DFT results

We ran RPBE against the same mixture on WCoB [Pnma] (compare: mixture) and found that its ΔE_RPBE vs. competing-phase mixture is -43 meV per atom.
We ran RPBE against the same mixture on orthorhombic KBSe2 [Fddd, no. 70] (compare: mixture) and found that its ΔE_RPBE vs. competing-phase mixture is 47 meV per atom.
We ran RPBE against the same mixture on K2Nb2Si3O12 [P213] (compare: mixture) and found that its ΔE_RPBE vs. competing-phase mixture is 20 meV per atom.
When tetragonal CuGe2P2 [I4_1/amd, no. 141] (compare: mixture) is calculated with RPBE against the same mixture, the ΔE_RPBE vs. competing-phase mixture is 45 meV per atom.
We ran RPBE against the same mixture on trigonal PbBiTe [P3m1, no. 156] (compare: mixture) and found that its ΔE_RPBE vs. competing-phase mixture is 307 meV per atom.
We ran RPBE against the same mixture relaxed again on cubic Lu3In3SiF22 [Fm-3m, no. 225] (compare: mixture) and found that its ΔE_RPBE vs. competing-phase mixture is 5 meV per atom.
We ran RPBE against the same mixture on L21 LaAg2In (compare: mixture) and found that its ΔE_RPBE vs. competing-phase mixture is -6 meV per atom.
We ran RPBE against the same mixture on orthorhombic YCoGa2 [Cmcm, no. 63] (compare: mixture) and found that its ΔE_RPBE vs. competing-phase mixture is -28 meV per atom.
We ran RPBE against the same mixture on trigonal RhIr3B [P3m1, no. 156] (compare: mixture) and found that its ΔE_RPBE vs. competing-phase mixture is 59 meV per atom.
When hexagonal Sr2Pd2GeP [P-6m2, no. 187] (compare: mixture) is calculated with RPBE against the same mixture, the ΔE_RPBE vs. competing-phase mixture is 32 meV per atom.
We ran RPBE against the same mixture on TcAs [Pnma] (compare: mixture) and found that its ΔE_RPBE vs. competing-phase mixture is 42 meV per atom.
When orthorhombic LiH2AsO4 [Fdd2, no. 43] (compare: mixture) is calculated with RPBE against the same mixture, the ΔE_RPBE vs. competing-phase mixture is -7 meV per atom.
We ran RPBE against the same mixture on rhombohedral LiPdF2 [R-3m, no. 166] (compare: mixture) and found that its ΔE_RPBE vs. competing-phase mixture is -6 meV per atom.
When HfMo8Ga [R-3m] (compare: mixture) is calculated with RPBE against the same mixture, the ΔE_RPBE vs. competing-phase mixture is 73 meV per atom.
We ran RPBE against the same mixture on triclinic Li5NdB16O28 [P1, no. 1] (compare: mixture) and found that its ΔE_RPBE vs. competing-phase mixture is 19 meV per atom.
We ran RPBE against the same mixture on triclinic CuMo3Te4 [P-1, no. 2] (compare: mixture) and found that its ΔE_RPBE vs. competing-phase mixture is 69 meV per atom.